CuBeGaSe₃ [Cc]
functional: r²SCAN+rVV10
first-step gravimetric O₂ capacity: 4.2 %